## Cr₂Ti₂CN₃ (R3̄m), (112̄0) surface, 7.4 Å thick
PBEsol+DMFT results
max. long-lived d moment (PM state): 1.027 Bohr magnetons
max. d-shell μ_inst: 2.135 Bohr magnetons
quasi-particle mass in units of the bare band mass: 1.661

## MnLaNP (P4/nmm), Y atom occupying a La lattice site, 1/8 substitution
PBEsol+DMFT results
max. long-lived d moment (PM state): 1.168 Bohr magnetons
max. d-shell μ_inst: 2.165 Bohr magnetons

## CrAsSe (P2₁3), (001) surface, 12.1 Å thick
PBEsol+DMFT results
max. long-lived d moment (PM state): 3.432 Bohr magnetons
max. d-shell μ_inst: 3.637 Bohr magnetons

## CrPd2O6 (C2/m), sheet, 2 layers
PBEsol+DMFT results
max. long-lived d moment (PM state): 1.967 Bohr magnetons
max. d-shell μ_inst: 2.350 Bohr magnetons
quasi-particle mass in units of the bare band mass: 3.724

## Fe₃Si₄ (C2/m)
PBEsol+DMFT results
max. long-lived d moment (PM state): 0.500 Bohr magnetons
max. d-shell μ_inst: 1.717 Bohr magnetons
quasi-particle mass in units of the bare band mass: 1.525

## MnCo2Sn (Fm-3m), Ge substituting for Co, 1 in 16
PBEsol+DMFT results
max. long-lived d moment (PM state): 3.587 Bohr magnetons
max. d-shell μ_inst: 3.730 Bohr magnetons

## LaMn2BSi2 (P4/mmm), neutral Si-on-B antisite, 24-atom cell
PBEsol+DMFT results
max. long-lived d moment (PM state): 0.838 Bohr magnetons
max. d-shell μ_inst: 2.008 Bohr magnetons

## AlMn₃B₄ (Pmmm), neutral B vacancy (3-fold site), periodic cell with 32 atoms
PBEsol+DMFT results
max. long-lived d moment (PM state): 1.109 Bohr magnetons
max. d-shell μ_inst: 2.120 Bohr magnetons